DFT results

- Pd2LaSi3 (#191): PET-OMat-S (machine-learned potential) Voigt–Reuss–Hill shear modulus 36.01 GPa, polycrystalline Young's modulus (Hill) 97.24 GPa, c11 153.5 GPa, c12 96.90 GPa, c13 65.73 GPa, c33 212.2 GPa
- BC8 Si: PBE Voigt–Reuss–Hill shear modulus 62.97 GPa, polycrystalline Young's modulus (Hill) 151.2 GPa, total energy with respect to the Cmcm structure 66.86 meV atom⁻¹, ν_VRH 0.201, empirically estimated Vickers hardness 9.509 GPa, vL (polycrystal) 8.173 km/s; vs measured: Si (Fd-3m): shear modulus 65.97 GPa (298 K), Young's modulus 162 GPa, Poisson's ratio 0.223 (isotropic aggregate from single-crystal elastic data), Knoop hardness 1100 kgf/mm² (298 K), longitudinal speed of sound 9.05 km/s
- NbMnSi2 (Pmn21): PET-OMat-S (machine-learned potential) Voigt–Reuss–Hill shear modulus 79.25 GPa, polycrystalline Young's modulus (Hill) 205.3 GPa
- InPd2Sb (#51): MACE-MPA-0 (machine-learned potential) Voigt–Reuss–Hill shear modulus 23.01 GPa, polycrystalline Young's modulus (Hill) 63.20 GPa
- Al2GaNP2 (#156): PET-MAD-S 1.6 (machine-learned potential) Voigt–Reuss–Hill shear modulus 57.52 GPa, polycrystalline Young's modulus (Hill) 144.7 GPa, c11 169.0 GPa, c12 53.69 GPa, c13 55.37 GPa, c33 241.5 GPa
- Ni2PtCoSi4 (#6): SevenNet-0 (machine-learned potential) Voigt–Reuss–Hill shear modulus 46.97 GPa, polycrystalline Young's modulus (Hill) 128.8 GPa, ν_VRH 0.371, vL (polycrystal) 5.412 km/s, speed of sound (shear waves, polycrystal) 2.451 km/s, Debye temperature ΘD from the average sound velocity 351.3 K
- KLaZr2O6 (Pmm2): MACE-MPA-0 (machine-learned potential) Voigt–Reuss–Hill shear modulus 61.91 GPa, polycrystalline Young's modulus (Hill) 160.5 GPa
- WO3 (Pm-3m), on the lattice of ReO3: PBEsol Voigt–Reuss–Hill shear modulus 136.1 GPa, polycrystalline Young's modulus (Hill) 352.3 GPa, c11 737.0 GPa, c12 58.86 GPa, c44 65.82 GPa
- delafossite InCuO2: r2SCAN Voigt–Reuss–Hill shear modulus 39.67 GPa, polycrystalline Young's modulus (Hill) 108.8 GPa, c11 190.1 GPa, c13 109.7 GPa, c33 349.7 GPa
- AlN (P63/mmc), started as NiAs type: PET-OMAD-S+D3(BJ) (machine-learned potential) Voigt–Reuss–Hill shear modulus 203.9 GPa, polycrystalline Young's modulus (Hill) 484.8 GPa, ΔE relative to the ZB phase 184.8 meV atom⁻¹, ν_VRH 0.189, vL (polycrystal) 11.38 km/s, speed of sound (shear waves, polycrystal) 7.051 km/s; vs measured: AlN (P63mc): shear modulus 127 GPa (typical polycrystalline ceramic, density 3.23 g/cm3), Young's modulus 320 GPa (ceramic, 170 W/m/K grade substrate), Poisson's ratio 0.24 (ceramic, 298 K, hot-pressed), longitudinal speed of sound 10.45 km/s (ceramic, sintered, 1-2% porosity, typical value), transverse speed of sound 6.27 km/s (ceramic, hot pressed, 1% porosity)
- InTe (C2/m): PET-OMat-S+D3(BJ) (machine-learned potential) Voigt–Reuss–Hill shear modulus 14.05 GPa, polycrystalline Young's modulus (Hill) 36.76 GPa, ν_VRH 0.308
- Li (#225): PET-OMAD-S (machine-learned potential) Voigt–Reuss–Hill shear modulus 6.42 GPa, polycrystalline Young's modulus (Hill) 16.61 GPa, c11 17.18 GPa, c12 11.55 GPa, c44 11.04 GPa; vs measured: Li (Im-3m): shear modulus 4.22 GPa, Young's modulus 11.47 GPa